Simulation summary

Crystal & Symmetry & Functional & Volume [Å³/atom] \\
\hline
Be2NaKF6 & C2/c & r²SCAN & 12.2 \\